Within r2SCAN+U+rVV10, VMgBr₄ [P2/m] is found to have a total magnetic moment per atom of 0.00 μ_B/atom.
Within r2SCAN+rVV10, C₆H₇ClO₄S [P2₁2₁2₁] is found to have a splitting of the top two valence bands of 0.00 eV.
Within r²SCAN, Sn₂AuPd₃ [Pmc2₁] is found to have a resistivity × MFP, worst axis of 16.9 ×10⁻¹⁶ Ω m².
Au₂AgPt₃ [P-3m1] was studied in r²SCAN, where its partial DOS of Pt 5d states at EF per eV and Pt atom equals 0.62, its partial DOS of Ag 4d states at EF per eV and Ag atom equals 0.047 and its partial DOS of Au 5d states at EF per eV and Au atom equals 0.084.
Within r²SCAN, AgZrSi [P-6m2] is found to have a volume per atom of 17.5 Å^3/atom.
Ga₂HgSe₂ [R-3m] was studied in r2SCAN+rVV10, where its Pugh's ratio B/G equals 1.86, its vl equals 2.70 km/s, its sound velocity vT (shear mode) equals 1.51 km/s, its mean sound velocity vm equals 1.68 km/s, its Debye temperature equals 168 K and its minimal lattice thermal conductivity (k_min) equals 0.36 W m-1 K-1.
Within r²SCAN, Zn₂PtSr [Pnma] is found to have a partial DOS of Sr 4d states at EF per eV and Sr atom of 0.46, a partial DOS of Pt 5d states at EF per eV and Pt atom of 0.13 and a partial DOS of Zn 3d states at EF per eV and Zn atom of 0.007.
SrBaSi [Pnma] was studied in r2SCAN + SOC, where its r²SCAN bandgap including SOC equals 0.17 eV.
AlCu₃ [P6₃/mmc] was studied in r²SCAN, where its bulk modulus B equals 152 GPa.
Within r²SCAN, ZrHf₄N₄ [I4/m] is found to have a calculated electronic band gap Eg with SOC included of 0.00 eV.
Ir₄HfScSi₂ [Amm2] was studied in r²SCAN, where its position of the reflectivity dip equals 660 nm and its reflectance at the dip minimum equals 43 %.
Bi₂Rh₃S₂ [R-3m] was studied in r²SCAN, where its total magnetic moment per atom equals 0.00 μ_B/atom.